Computed values

Compound  Symmetry  Functional  Energy of formation [eV/atom]
V6RuPd  Pm-3  SevenNet-0 (machine-learned potential)  -0.23